Calculated properties

[rev-vdW-DF2] bilayer of GaSe-type In2SSe (Se-In-In-S from the bottom) on InSe in AbbA AccA stacking, stacking order: bottom → top, anions: uppercase, in-plane lattices: strained to match (remark: not checked against measurements; sensitive to the choice of valence shells): energy relative to AbbA BaaB stacking = 81.00 meV per unit cell, van der Waals gap (distance between facing atomic planes) = 3.754 Å
[optB86b-vdW] antiparallel bilayer of GaSe-type AlTe on InSe in AbbA AccA stacking, stacking order: bottom → top, anions: uppercase, in-plane lattices: strained to match (remark: not checked against measurements; sensitive to the choice of valence shells): energy relative to AbbA BaaB stacking = 85.69 meV per unit cell, van der Waals gap (distance between facing atomic planes) = 3.961 Å